Simulation summary

Within rVV10, SnTe2 (P-3m1) is found to have a density of states within about 0.2 eV of the Fermi level of 0.651 states/eV per atom.
ZnSiSb2 (I-42d) (+1% equibiaxial strain in (100)) was studied in TASK, where its calculated band gap equals 1.25 eV.
ThSrBr6 (R-3) was studied in HSE06+BSE (remark: doubtful), where its binding energy of the lowest direct exciton equals 1.614 eV, its energy of the lowest bright exciton equals 4.006 eV and its refractive index at 589 nm with excitons equals 1.972.
Within LDA, Au2HfSr (P4/mmm) (in the unit cell of SrHfPd2) (remark: without LO-TO splitting) is found to have a highest zone-center phonon frequency of 164 cm⁻¹.